First-principles data

We ran DFT-PBEsol on SrAl2HfO6 in R32 (at 8 GPa) and found that its calculated minimum direct band gap is 3.956 eV.